| formula | symmetry | system | theory | remark | result |
|---|---|---|---|---|---|
| FeIrO4 (iron iridium oxide) | I4_1md | - | hybrid DFT (HSE06) | doubtful | calculated direct gap Eg,dir 1.344 eV |
| AgZnAs (silver zinc arsenide) | P6_3mc | - | hybrid DFT (HSE06) | - | calculated electronic band gap 0.00 eV |
| ReCo2Si | Fm-3m | on the lattice of MnCo2Si | DFT (r2SCAN) | - | net magnetic moment μ 1.09 Bohr magnetons per atom |
| CdMgSi2As4 | Fmm2 | - | DFT (PBEsol) | - | energy difference ΔE with respect to the I-4 ordered configuration 86.58 meV atom⁻¹ |
| Li2MoF6 | P312 | -0.5% biaxial strain in the (0001) plane | PBEsol+DMFT | - | long-time d-shell moment in the paramagnet (maximum over sites) 1.869 Bohr magnetons; largest instantaneous d-shell magnetic moment 2.095 Bohr magnetons |
| Hf3SnC4 (hafnium tin carbide) | Pm | at the lattice parameters of Ge3SnC4 | DFT (r2SCAN) | - | ⟨dNN⟩ 1.880 Å; average Hf-site bond length (first coordination sphere) 2.218 Å |
| intermetallic Sc3Ag2In | P4/mmm | - | DFT (LDA) | - | electronic DOS in a window of about ±0.2 eV centered on the Fermi energy 0.917 states/eV per atom |
| intermetallic Ta3Mo4 | I4/mmm | - | DFT (r2SCAN) | - | atomic volume 16.5 Å³ per atom |
| Ir3AlB (iridium aluminum boride) | R-3m | - | DFT (r2SCAN) | - | mass density 14.94 g/cm3; ⟨dNN⟩ 2.223 Å; cell length a 5.471 Å; c 15.80 Å; average Al-site bond length (10 nearest neighbors) 2.784 Å |
| C14H4Br6N4 | P-1 | - | r²SCAN+D3(BJ)-ATM+SOC | - | formation energy 0.03 eV/atom |
| intermetallic V2Cu | Fmmm | - | DFT (PBEsol) | - | atomic volume 12.4 Å³ per atom |
| alpha-O | C2/m | -1.5% (100) biaxial strain | DFT (LDA) | - | maximum atom-resolved spin moment 0.805 Bohr magnetons; energy difference ΔE with respect to the unstrained lattice 0.263 meV atom⁻¹; mean in-plane stress σ∥ (positive = tensile) -0.196 GPa |
| TaGeBi | P4/nmm | at the lattice parameters of TaGeSb | DFT (PBEsol) | - | electronic DOS in a window of about ±0.2 eV centered on the Fermi energy 0.293 states/eV per atom |
| ZrNiGe (zirconium nickel germanide) | Pnma | - | OFR2 | - | electronic DOS in a window of about ±0.4 eV centered on the Fermi energy 0.471 states/eV per atom |
| Sc5SeP4 | R-3m | - | MACE-MPA-0 (machine-learned potential) | without LO-TO splitting | maximum zone-center phonon frequency (no LO-TO splitting) 339 cm⁻¹ |
| PuSi3 (plutonium silicide) | Pm-3m | - | DFT (LDA) | not the ground state; without LO-TO splitting | maximum zone-center phonon frequency (no LO-TO splitting) 303 cm⁻¹ |